ωB97M-V/SMD//B3LYP-D4 predicts that the aqueous cleavage of the Si-O bond of Si(CH3)3-OSi(OH)3 (a cluster model of a silylated oxide or low-k film) by F⁻ (3 further explicit waters, etchant at 1 mol/L, associative path) (remark: this method missed its lab check) has a gas-phase electronic part of the Gibbs energy barrier at 25 °C of -73.5 kJ/mol, a continuum solvation part of the Gibbs energy barrier at 25 °C of 75.2 kJ/mol, a zero-point part of the Gibbs energy barrier at 25 °C of 19.2 kJ/mol, a thermal enthalpy part of the Gibbs energy barrier at 25 °C of -7.2 kJ/mol and an entropic (-TΔS) part of the Gibbs energy barrier at 25 °C of 73.9 kJ/mol. r2SCAN on r2SCAN+rVV10 geometries gives an N atom (in C10H31N5Ta; bonded to 2 C and Ta; one of 4 alike) of reacted Ta(NMe2)5 (turned into C10H31N5Ta (with H from the slab, on Hf and O)) on hydroxylated monoclinic HfO2(-111), with 2.3 terminal OH and 2.3 bridging OH per nm² (coverage 0.76 per nm²) (remark: other products may be lower) a Bader charge of N (ground state) of -1.23 e, a Bader charge of N (with the core hole, counting its charge) of -1.18 e, an adsorbate's gain of Bader electrons with the core hole (which overstates the charge transfer) of 0.14 and a range of the initial-state N 1s shifts over the like atoms (highest less lowest) of 0.34 eV.